With DFT-r2SCAN, we obtain for ScHfGe (space group P4/nmm, tetragonal) a volume per atom of 20 Å3/atom.
Calculations on KLaTi3Bi3Sb2 (space group C2/m, monoclinic) with r2SCAN+rVV10 yield a volume per atom of 27 Å3/atom.
With DFT-r2SCAN, we obtain for Ti2IrBe (space group Fm-3m) a volume per atom of 14 Å3/atom.
With DFT-r2SCAN, we obtain for Yb2Ta4C5 (space group P-3m1) a volume per atom of 13 Å3/atom.